| Crystal | Symmetry | System | Theory | Result |
|---|---|---|---|---|
| Ni2PdIn | P4/mmm | - | HSE12s | density of states within about 0.2 eV of the Fermi energy 0.321 states/eV per atom; spin polarization near the Fermi level -2.55 %; maximum spin magnetic moment on a single atom 0.990 μ_B |
| CaLaPd2As2 | P-3m1 | +2.4% axial strain in the [11-20] direction | r2SCAN meta-GGA | density of states within about 0.2 eV of the Fermi energy 0.271 states/eV per atom; applied uniaxial stress (σ > 0 for tension) 2.416 GPa |
| TaNiP | P-6m2 | - | HISS | density of states within about 0.2 eV of the Fermi energy 0.135 states/eV per atom |
| RuNiAgAl2 | I4mm | +1.5% biaxial strain in the (001) plane | HSE06 hybrid DFT | density of states within about 0.2 eV of the Fermi energy 0.252 states/eV per atom |
| GaZn2Ge | R3m | cell parameters taken from GaAl2Ge | HISS | density of states within about 0.2 eV of the Fermi energy 0.338 states/eV per atom; ⟨v_F⟩ 12.14 10⁵ m/s |
| MoNi3Al2 | P4/mmm | - | DFT (PBEsol) | density of states within about 0.2 eV of the Fermi energy 0.659 states/eV per atom; G_VRH 87.17 GPa; VRH-averaged elastic modulus E 228.3 GPa; second-order elastic constant C11 286.6 GPa; second-order elastic constant C12 146.2 GPa; second-order elastic constant C13 175.9 GPa |
| Sn3Si2 | Imm2 | -0.5% axial strain in the [010] direction | DFT (PBEsol) | density of states within about 0.2 eV of the Fermi energy 0.080 states/eV per atom; energy difference ΔE with respect to the unstrained lattice 0.207 meV per atom; applied uniaxial stress (σ > 0 for tension) -0.402 GPa |
| AgZnGaAl2 | I4mm | cell parameters taken from MgZnGaAl2 | DFT (PBEsol) | density of states within about 0.2 eV of the Fermi energy 0.302 states/eV per atom; orientationally averaged unscreened plasma frequency 6.302 eV; intraband plasma frequency ω_p (E ∥ ab) 6.854 eV; free-carrier plasma energy in the c direction 5.016 eV; direction-averaged ρλ 12.24 10⁻¹⁶ Ω m²; ρ_0λ within the basal plane 10.68 10⁻¹⁶ Ω m² |
| Y3AgAl5 | P-62m | - | rSCAN | density of states within about 0.2 eV of the Fermi energy 0.354 states/eV per atom |
| Sn4SiGe3 | Pmm2 | strained +6.75% in shear between [001] and [100] | HSEsol | density of states within about 0.2 eV of the Fermi energy 0.048 states/eV per atom; energy difference ΔE with respect to the unstrained lattice 16.93 meV per atom; σ_shear 2.877 GPa |
| NiSi | Pmmn | strained +1.12% in shear between [001] and [010] | DFT (PBEsol) | density of states within about 0.2 eV of the Fermi energy 0.277 states/eV per atom; ⟨v_F⟩ 5.783 10⁵ m/s; energy difference ΔE with respect to the unstrained lattice 0.581 meV per atom; σ_shear 1.477 GPa |
| MoGeSi | Cmmm | - | r2SCAN meta-GGA | density of states within about 0.2 eV of the Fermi energy 0.090 states/eV per atom; orientationally averaged unscreened plasma frequency 2.172 eV; direction-averaged ρλ 63.19 10⁻¹⁶ Ω m² |